r2SCAN+rVV10 predicts that Si2H6 on clean Mo(110) (intact molecule, surface coverage 0.89 nm^-2) (remark: this method missed its lab check; partly dissociated, with a bond stretched by over 18%; at best metastable, as a reacted form is lower in r2SCAN+rVV10) has an adsorption energy (negative if bound) of -4.83 eV.
HSE06 on r2SCAN geometries gives As on Ga's site at the Ga core of the 30° Shockley partial in GaAs (F-43m) (Burgers vector 1/6⟨112⟩, line along ⟨110⟩, glide plane (111), core structure: glide set, with its core atoms paired along the line, one defect per 16.0 Å of line) (remark: not checked against measurements; includes the potential of a charged line, which depends on the cell) a transition level above the bulk valence band (+2/+1, at the core) of 0.90 eV and a transition level above the bulk valence band (+1/0, at the core) of 1.05 eV.
LAK on r2SCAN geometries gives a Ga atom (bonded to 4 O; 2.61 Å from the defect) at an O vacancy (charge +2; the missing O was bonded to 1 In and 2 Ga; nearest metals In at 2.1 Å, Ga at 2.6 Å, Ga at 2.6 Å, In at 3.3 Å and Zn at 3.4 Å) in low-density a-InGaZnO4 (ρ = 5.53 g/cm³) (remark: such values missed their lab check; a learned potential made the glass) a quadrupole coupling C_Q of ⁷¹Ga of -19.5 MHz.
HSE06 (partly with r2SCAN force constants) + T-matrix and Boltzmann transport predicts that the Ru_C defect in 4H-silicon carbide (P63mc) (1×10²⁰ cm⁻³ neutral defects on carbon k sites in 4H, averaged over crystal directions) (remark: the same calculation in r2SCAN missed its lab check; from a small supercell, whose images affect the defect strongly; rough, as it relaxed to another structure than r2SCAN's; that move may be an artifact of one k-point) has a reduction of the lattice thermal conductivity at 300 K of 70 % and an added thermal resistivity at 300 K of 5.0 m K/kW.
rev-vdW-DF2 predicts that SiF adlayer on Si-terminated C54-TiSi2(111) (supercell area of 1.36 nm²) (remark: not checked against measurements; the surface itself rearranges; at best metastable in rev-vdW-DF2; lies above a mixture of thinner and denser layers in rev-vdW-DF2) has a mean formation energy per adsorbate (12.5 per nm², against HF(g), SiH4(g) and H2(g)) of -1.14 eV.
r2SCAN on r2SCAN+rVV10 geometries predicts that a C atom (bonded to 3 H and Si; one of 3 alike) of intact adsorbed SiMe3(OMe) on bare Ir(111) (coverage 0.98 per nm²) has a Bader charge of C (ground state) of -0.78 e, a Bader charge of C (with the core hole, counting its charge) of -1.44 e, an adsorbate's gain of Bader electrons with the core hole (which overstates the charge transfer) of 0.29 and a range of the initial-state C 1s shifts over the like atoms (highest less lowest) of 0.25 eV.
ωB97M-V//ωB97X-D3(BJ) predicts that the gas-phase unimolecular decomposition of the OsO2Cl2 cation to OsO2Cl + Cl⁺ (remark: not checked against measurements) has a dissociation energy at 0 K of 5.54 eV.
harmonic transition-state theory on optB88-vdW//rev-vdW-DF2 predicts that the reaction AlCpI* → Al(Cp)* + I* on Al/Sc-terminated Al3Sc(111) (remark: the same calculation in rev-vdW-DF2 missed its lab check on barriers) has a log10 of the forward rate constant in s⁻¹ (200 °C) of 12.2, a log10 of the forward rate constant in s⁻¹ (300 °C) of 12.2, a log10 of the forward rate constant in s⁻¹ (400 °C) of 12.2 and a log10 of the backward rate constant in s⁻¹ (300 °C, per site at unit coverages) of 10.9.
r2SCAN+rVV10 gives the reaction [C2H3O2]* + MoO2Cl2 → Cl* + [C2H3O2]MoO2Cl at a full inhibitor layer of acetic acid (bound by AcOH + NH2* → C2H3O2* + NH3; 4.3 per nm²) on amorphous Si3N4 with 4.3 NH2 and 4.3 NH per nm² (1.16 nm² cell) (remark: not checked against measurements; from a constrained structure, not a true saddle; its edge-sharing tetrahedra may be unusually reactive; one patch of a glass that a learned potential made; the slab has a lower form) a transition-state energy (relative to the separated reactants) of 0.88 eV and an activation barrier (from the adsorbed state) of 1.89 eV.
PBE0-D3(BJ)//ωB97X-D3(BJ) gives the gas-phase dissociative electron attachment e⁻ + As(NH2)2 → As(NH2) + NH2⁻ (remark: not checked against measurements; a ground state's spin is unsure) a thermochemical threshold energy at 0 K of 2.25 eV.
ωB97M-V//r2SCAN+rVV10 with a CCSD(T) cluster correction predicts that the etch step (*O)SiF3 + HF(g) → *OH + SiF4(g) (HF breaking the last Si-O back bond; once the site has reacted with 2 HF) on amorphous SiO2 surface with an OH density of 4.1 nm⁻² (initial bond lengths at one Si site: Si–F 1.57, 1.57, 1.57 Å, Si–O 1.59 Å, cell area 1.45 nm²) (remark: not checked against measurements; one patch of a glass that a learned potential made; one site of one small amorphous model; the surface is metastable, as it has a lower form) has an adsorption energy before reaction (negative if bound) of -0.69 eV, a reaction energy (from the separated reactants to the separated products) of 0.08 eV and a reaction energy (from the separated reactants to the adsorbed products, before desorption) of -0.28 eV.
rev-vdW-DF2 gives the Langmuir–Hinshelwood step EtCp_ad + O_ad → cyclo[C(CHCH3)CHCHCHCH]_ad + OH_ad on Co(0001) (remark: not checked against measurements) a reaction energy (each species adsorbed separately) of 0.12 eV.
PBEsol (partly with r2SCAN force constants) + T-matrix and Boltzmann transport gives the Ta_Ga defect in zinc-blende gallium phosphide (F-43m) (RTA at 300 K, 1×10^20 uncharged defects per cm³, each with 2 unpaired electrons) (remark: the same calculation in r2SCAN missed its lab check; leaves out scattering by the defect's spin or reorientation; from a small supercell, whose images affect the defect strongly) a phonon frequency (below which 50% of the heat is carried) of 1.3 THz and a phonon mean free path (below which 50% of the heat is carried) of 430 nm.
ωB97M-V//ωB97X-D3(BJ) gives the gas-phase ion-pair formation e⁻ + GeMe3(NH2) → GeMe2(NH2)⁺ + CH3⁻ + e⁻ (remark: not checked against measurements) a thermochemical threshold energy at 0 K of 9.19 eV.
r²SCAN gives a Zn atom (bonded to 4 O; 3.20 Å from the defect) at interstitial H (charge +1; as a hydroxyl; nearest metals Zn at 2.5 Å, Zn at 2.6 Å, In at 2.8 Å, Zn at 2.9 Å and Zn at 3.0 Å) in In-Ga-Zn oxide (amorphous, 2:1:2 metal atomic ratio) (remark: not checked against measurements; a learned potential made the glass; without the cell's charged background, about 0.2 eV higher per unit of positive charge; with the core hole its sign may differ) an initial-state Zn 1s binding-energy shift (relative to its element's mean in the defect-free film) of 0.41 eV and an initial-state Zn 1s binding-energy shift (relative to the same atom without the defect) of -0.02 eV.
optB88-vdW//rev-vdW-DF2 predicts that the reaction Ru(Me-amd)2(CO)2* + H* → Ru(Me-amd)(CO)2* + HMe-amd* on Ru(0001) precovered with 10.1 H per nm² (1.59 nm² cell, HMe-amd: N,N'-dimethylacetamidine, Me-amd: N,N'-dimethylacetamidinate) (remark: the same calculation in rev-vdW-DF2 missed its lab check on clean surfaces' barriers; the search may have missed a lower arrangement of the layer; the barrier may be too low, as DFT didn't follow the whole path; DFT didn't follow the whole path) has an activation barrier from the separately adsorbed reactants of 0.83 eV.